formula & space group & system & method & remark & result \\
\hline
CuPt2ScO6 & Cm & - & DFT-r2SCAN & - & largest site-resolved magnetic moment 0.61 Bohr magnetons; μ_0M 0.00 T; abs(P(E_F)) 0.00 %; lowest energy among non-FM spin configurations, referenced to FM -6 meV per magnetic atom \\
Ba3IrO6 & P21/c & - & DFT-HSE06 & - & calculated lowest direct bandgap 2.07 eV \\
AlMo(BO3)2 & Pnn2 & - & r2SCAN+U & - & formation energy -2.6 eV/atom \\
SnMo2O6 & Cmmm & - & r2SCAN+U+rVV10 & - & density ρ 6.43 g cm⁻³; signed distance to the hull of all other phases (positive above) 14 meV atom⁻¹; total density of states (TDOS) at E_F 0.06 per eV per atom \\
bismuth sesquioxide & P-3m1 & element: O & DFT-r2SCAN & - & average O 1s screening shift 0.40 eV \\
MnAlO2(BO3) & Cmc21 & - & r2SCAN+U & the magnetic order is undecided & magnetic moment 0.4 μ_B/atom \\
cubic antiperovskite Mg3SbN & - & - & AFQMC on cohesion (with the RPA's size correction) & - & cohesive energy from auxiliary-field quantum Monte Carlo 3.28 eV/atom; ratio of the correlation contribution to the total cohesive energy 49 % \\
ZnMn3O4 & Pmm2 & - & r2SCAN+U & - & modulus of rigidity (G) 29 GPa; tensile modulus 81 GPa \\